DFT results

stannite copper zinc tin selenide, substitutional Cr on the Cu site, 1 out of 8 by PBEsol (remark: doubtful: the moment doesn't fit the electron count, so bands are partly filled on this k-mesh) => total spin moment m_s of the cell 4.462 μB, highest spin magnetic moment among all atomic sites 3.521 μB
trigonal InSiTe3 (P-31m), substitutional Bi on the Si site, 16.7% Bi doping by r2SCAN+D4 (remark: doubtful) => total spin moment m_s of the cell 0.500 μB, highest spin magnetic moment among all atomic sites 0.097 μB
tetragonal LaVO4 (I41/amd), Cu substituting for V, 1 in 6 by PBEsol (remark: doubtful: the moment doesn't fit the electron count, so bands are partly filled on this k-mesh) => total spin moment m_s of the cell 2.667 μB, highest spin magnetic moment among all atomic sites 0.786 μB
NbS2F2 (P-1), neutral Nb vacancy, 30-atom cell by PBEsol => total spin moment m_s of the cell 1 μB, highest spin magnetic moment among all atomic sites 0.469 μB
trigonal Se5TeZn6 (P3m1), substitutional Cl on the Se site (site 1 of 5), 20% Cl doping by LDA (remark: doubtful) => total spin moment m_s of the cell 0.234 μB, highest spin magnetic moment among all atomic sites 0.066 μB
monoclinic Br3ClOs (Cc), substitutional Nb on the Os site, 1 out of 6 by r2SCAN => total spin moment m_s of the cell 9 μB, highest spin magnetic moment among all atomic sites 1.213 μB
Pd5SnSe2 (palladium tin selenide), substitutional Mn on the Pd site (10-fold site) in a sheet, 1 out of 20 by BEEF-vdW (remark: doubtful: the moment doesn't fit the electron count, so bands are partly filled on this k-mesh) => total spin moment m_s of the cell 3.766 μB, highest spin magnetic moment among all atomic sites 3.639 μB
cubic dimagnesium silicate (Fd-3m), substitutional Sb on the Mg site, 1 out of 16 by r2SCAN => total spin moment m_s of the cell 1 μB, highest spin magnetic moment among all atomic sites 0.190 μB
LiBiO3 (R3c), Hf substituting for Bi, 1 in 8 by r2SCAN => total spin moment m_s of the cell 0.999 μB, highest spin magnetic moment among all atomic sites 0.136 μB
tetragonal FrMnSb (francium manganese antimonide) (P4/nmm), substitutional P on the Sb site, 1 out of 8 by GAM => total spin moment m_s of the cell 0.000 μB, highest spin magnetic moment among all atomic sites 4.192 μB
Ag5InF8 (I-4), neutral O interstitial, 28-atom cell by r2SCAN+D3(BJ)-ATM => total spin moment m_s of the cell 2 μB, highest spin magnetic moment among all atomic sites 0.858 μB
beta-Al9Mn3Si, substitutional Mg on the Mn site, 1 out of 6 by SOGGA (remark: doubtful: the moment doesn't fit the electron count, so bands are partly filled on this k-mesh) => total spin moment m_s of the cell 2.708 μB, highest spin magnetic moment among all atomic sites 0.819 μB
orthorhombic lithium manganese dioxide (Fddd), substitutional Zn on the Li site, 1 out of 8 by optPBE-vdW => total spin moment m_s of the cell 1 μB, highest spin magnetic moment among all atomic sites 4.247 μB
Si2CN4 (Aea2), Mn substituting for Si, 25% Mn by SCAN => total spin moment m_s of the cell 3 μB, highest spin magnetic moment among all atomic sites 2.707 μB
tetragonal intermetallic Hf3Ru4Fe (P4/mmm), neutral Hf vacancy (8-fold site), 32 atoms/cell by PBEsol (remark: doubtful) => total spin moment m_s of the cell 16.32 μB
tetragonal CdHgTe2 (cadmium mercury telluride) (I-42d), substitutional Au on the Cd site, 1 out of 8 by r2SCAN+rVV10 (remark: doubtful) => total spin moment m_s of the cell 0.250 μB, highest spin magnetic moment among all atomic sites 0.038 μB
tetragonal lutetium disilicate (P41212), neutral Si vacancy, 44 atoms/cell by MS1 (remark: doubtful: the cell isn't fully relaxed) => total spin moment m_s of the cell 1.998 μB, highest spin magnetic moment among all atomic sites 0.683 μB
zinc-blende HgSe (F-43m), Sn substituting for Se, 12.5% Sn by r2SCAN+D3(BJ) (remark: doubtful) => total spin moment m_s of the cell 0.312 μB, highest spin magnetic moment among all atomic sites 0.060 μB
trigonal Mo2Se2Te4V (P3m1), substitutional Bi on the Se site (site 1 of 2), 1 out of 8 by TM (remark: doubtful) => total spin moment m_s of the cell 3 μB
triclinic C4HgMnN4Se4 (P1), substitutional P on the Se site, 1 out of 8 by LDA (remark: doubtful: the run may have ended in a false, metastable or unconverged electronic or spin state) => total spin moment m_s of the cell 11 μB
orthorhombic GeLi4Mg2Si (Cmm2), substitutional P on the Si site, 1 out of 4 by LDA (remark: doubtful: the moment doesn't fit the electron count, so bands are partly filled on this k-mesh) => total spin moment m_s of the cell 0.522 μB, highest spin magnetic moment among all atomic sites 0.028 μB
monoclinic BaO8P2Th (C2/c), neutral P vacancy, 48 atoms/cell by PBEsol+SOC => total spin moment m_s of the cell 1 μB, highest spin magnetic moment among all atomic sites 0.343 μB, largest single-atom μ_orb (magnitude) 0.001 μB
rhombohedral BeZn4Te5 (beryllium zinc telluride) (R3m), substitutional Bi on the Zn site (site 3 of 4), 1 out of 16 by PBEsol+D3 (remark: doubtful: the moment doesn't fit the electron count, so bands are partly filled on this k-mesh) => total spin moment m_s of the cell 0.640 μB, highest spin magnetic moment among all atomic sites 0.142 μB
beta-iron disilicide, substitutional F on the Si site (site 1 of 2), 1 out of 16 by PBEsol => total spin moment m_s of the cell 0.990 μB, highest spin magnetic moment among all atomic sites 0.375 μB